First-principles data

Ge-doped InN (P63mc, 1.39% of In sites substituted, 4.5×10²⁰ cm⁻³), neutral dopants in a periodic supercell, undoped r2SCAN lattice parameters, without SOC
functional: LAK on r2SCAN geometries
remark: the same calculation in HSE06 missed its lab check
m*_opt ∥ c (undoped host, rigid bands, same n): 0.307 m0
free-carrier optical mass for light polarized perpendicular to c (rigid-band host, equal electron concentration): 0.334 m0

Si3Ge (P-4m2) with Bi on 1.56% of the Ge sites (1.9×10²⁰ cm⁻³), ordered alloy, periodic array of neutral dopants, at the undoped r2SCAN lattice, no spin-orbit coupling
functional: r2SCAN meta-GGA
remark: the same calculation in HSE06 missed its lab check
m*_opt ∥ c (undoped host, rigid bands, same n): 0.311 m0
free-carrier optical mass for light polarized perpendicular to c (rigid-band host, equal electron concentration): 0.581 m0

antimony-doped TiO2 in the anatase (I41/amd) structure (Sb on 6.25% of Ti sites, 1.8×10²¹ Sb atoms per cm³), neutral dopants in a periodic supercell, undoped r2SCAN lattice parameters, without SOC
functional: LAK on r2SCAN geometries
remark: the same calculation in HSE06 missed its lab check
m*_opt ∥ c (undoped host, rigid bands, same n): 13.5 m0
free-carrier optical mass for light polarized perpendicular to c (rigid-band host, equal electron concentration): 0.782 m0

Zn2SnO4 (P4122) with Ti on 6.25% of the Zn sites (1.5×10²¹ cm⁻³), periodic array of neutral dopants, site beside 6 O, at the undoped r2SCAN lattice, site symmetry 2, no spin-orbit coupling
functional: HSE06 on r2SCAN geometries
remark: this method missed its lab check
m*_opt ∥ c (undoped host, rigid bands, same n): 0.449 m0
free-carrier optical mass for light polarized perpendicular to c (rigid-band host, equal electron concentration): 0.457 m0

anatase TiO2 (I41/amd) with Sb at 3.12% of the Ti positions and a dopant density of 9.1 × 10²⁰ /cm³, neutral dopants in a periodic supercell, undoped r2SCAN lattice parameters, without SOC
functional: TASK on r2SCAN geometries
remark: the same calculation in HSE06 missed its lab check
m*_opt ∥ c (undoped host, rigid bands, same n): 6.26 m0
free-carrier optical mass for light polarized perpendicular to c (rigid-band host, equal electron concentration): 0.638 m0

Zn2SnO4 (P4122) with 6.25% Al substitution for Zn (1.5×10²¹ cm⁻³), neutral dopant in a periodic supercell, site coordinated by 6 O, undoped r2SCAN lattice parameters, site symmetry 2, without SOC
functional: TASK on r2SCAN geometries
remark: the same calculation in HSE06 missed its lab check
m*_opt ∥ c (undoped host, rigid bands, same n): 0.482 m0
free-carrier optical mass for light polarized perpendicular to c (rigid-band host, equal electron concentration): 0.489 m0

γ-InSe (R3m) with As on 2% of the Se sites (3.4×10²⁰ cm⁻³), bulk layered crystal, periodic array of neutral dopants, site beside 3 In (in its layer's lower half, along z), at the undoped r2SCAN+rVV10 lattice, site symmetry 3m, no spin-orbit coupling
functional: TASK on r2SCAN+rVV10 geometries
remark: the same calculation in HSE06 missed its lab check; another form is close in energy, and other methods may prefer it
m_opt,c of the pristine host under rigid-band hole doping to the same carrier concentration: 0.238 m0
optical mass m*_opt normal to c (undoped host, rigid bands, same hole concentration): 1.33 m0

hexagonal wurtzite-phase CdS, space group P6₃mc (No. 186), with Cl on 6.25% of the S sites (1.2×10^21 cm^-3), periodic doping, neutral charge state, lattice vectors held at pristine r2SCAN+rVV10 values, SOC off
functional: LAK on r2SCAN geometries
remark: the same calculation in HSE06 missed its lab check
m*_opt ∥ c (undoped host, rigid bands, same n): 0.490 m0
free-carrier optical mass for light polarized perpendicular to c (rigid-band host, equal electron concentration): 0.518 m0

Zn2SnO4 (P4122) with 12.5% Ce substitution for Zn (3.1×10²¹ cm⁻³), neutral dopants periodically arranged on sites with 4-fold oxygen coordination, undoped lattice constants from r2SCAN, SOC omitted
functional: LAK on r2SCAN geometries
remark: the same calculation in HSE06 missed its lab check
m*_opt ∥ c (undoped host, rigid bands, same n): 0.566 m0
free-carrier optical mass for light polarized perpendicular to c (rigid-band host, equal electron concentration): 0.579 m0

P-4m2 InAlP2 with 6.8×10²⁰ Si atoms/cm³ occupying 6.25% of the Al positions, non-SOC calculation, ordered alloy host at its undoped r2SCAN lattice constants, periodic neutral impurity array
functional: r2SCAN meta-GGA
remark: the same calculation in HSE06 missed its lab check
m*_opt ∥ c (undoped host, rigid bands, same n): 0.335 m0
free-carrier optical mass for light polarized perpendicular to c (rigid-band host, equal electron concentration): 0.499 m0

substitutionally Br-doped w-CdSe (P6₃mc), Br_Se at 1.39% site fraction of the Se sublattice, 2.4×10²⁰ cm⁻³, periodic doping, neutral charge state, lattice vectors held at pristine r2SCAN+rVV10 values, SOC off
functional: TASK on r2SCAN geometries
remark: the same calculation in HSE06 missed its lab check
m*_opt ∥ c (undoped host, rigid bands, same n): 0.252 m0
free-carrier optical mass for light polarized perpendicular to c (rigid-band host, equal electron concentration): 0.288 m0

rhombohedral (R3m) InGaZnO4 in which 6.25% of the Zn is replaced by Ta ([Ta] = 7.7×10²⁰ cm⁻³), non-SOC calculation, crystal with distinct Ga and Zn layers, ordered array of charge-neutral dopants, local symmetry C_s, undoped lattice constants from r2SCAN
functional: TASK on r2SCAN geometries
remark: the same calculation in HSE06 missed its lab check
m*_opt ∥ c (undoped host, rigid bands, same n): 1.03 m0
free-carrier optical mass for light polarized perpendicular to c (rigid-band host, equal electron concentration): 0.506 m0

Cd-doped InAlP2 (P-4m2, 1.4×10²¹ cm⁻³, 12.5% of Al sites substituted), non-SOC calculation, ordered alloy host at its undoped r2SCAN lattice constants, periodic neutral impurity array
functional: TASK on r2SCAN geometries
remark: the same calculation in HSE06 missed its lab check
m_opt,c of the pristine host under rigid-band hole doping to the same carrier concentration: 0.706 m0
optical mass m*_opt normal to c (undoped host, rigid bands, same hole concentration): 0.662 m0

P-4m2 Si3Ge with 1.9×10²⁰ As atoms/cm³ occupying 0.521% of the Si positions, ordered alloy, periodic neutral dopants, site beside 2 Si and 2 Ge, undoped r2SCAN lattice, site symmetry mm2, no SOC
functional: TASK on r2SCAN geometries
remark: the same calculation in HSE06 missed its lab check; another form is close in energy, and other methods may prefer it
m*_opt ∥ c (undoped host, rigid bands, same n): 0.290 m0
free-carrier optical mass for light polarized perpendicular to c (rigid-band host, equal electron concentration): 0.611 m0

substitutionally Cl-doped w-CdSe (P6₃mc), Cl_Se at 2.78% site fraction of the Se sublattice, 4.9×10²⁰ cm⁻³, periodic doping, neutral charge state, lattice vectors held at pristine r2SCAN+rVV10 values, SOC off
functional: LAK on r2SCAN geometries
remark: the same calculation in HSE06 missed its lab check
m*_opt ∥ c (undoped host, rigid bands, same n): 0.317 m0
free-carrier optical mass for light polarized perpendicular to c (rigid-band host, equal electron concentration): 0.349 m0

P-4m2 Si3Ge with 1.9×10²⁰ Al atoms/cm³ occupying 0.521% of the Si positions, ordered alloy, periodic neutral dopants, site beside 2 Si and 2 Ge, undoped r2SCAN lattice, site symmetry mm2, no SOC
functional: r2SCAN meta-GGA
remark: the same calculation in HSE06 missed its lab check; another form is close in energy, and other methods may prefer it
m_opt,c of the pristine host under rigid-band hole doping to the same carrier concentration: 0.312 m0
optical mass m*_opt normal to c (undoped host, rigid bands, same hole concentration): 0.317 m0

Zn2SnO4 (P4122) with 6.25% Cl substitution for O (3.1×10²¹ cm⁻³), periodic array of neutral dopants, site beside 3 Zn and 1 Sn, at the undoped r2SCAN lattice, no spin-orbit coupling
functional: HSE06 on r2SCAN geometries
remark: this method missed its lab check
m*_opt ∥ c (undoped host, rigid bands, same n): 0.556 m0
free-carrier optical mass for light polarized perpendicular to c (rigid-band host, equal electron concentration): 0.573 m0